First-principles data

amorphous InGaZnO4 (cooled at 270 K/ps), O atom (bonded to 1 In and 3 Zn; 3.49 Å from the defect) at an O vacancy holding one H (charge +1; as H on metal; the missing O was bonded to 2 In, 1 Ga and 1 Zn; nearest metals In at 2.0 Å, Zn at 2.2 Å, In at 2.8 Å, Ga at 3.3 Å and Ga at 3.5 Å) / r2SCAN (remark: not checked against measurements; a learned potential made the glass; includes a lasting rearrangement of the glass; without the cell's charged background, about 0.2 eV higher per unit of positive charge; with the core hole its sign may differ) / initial-state ΔBE(O 1s) vs. the O mean in the defect-free film -0.15 eV / defect-induced initial-state shift in the O 1s binding energy of the same atom -0.10 eV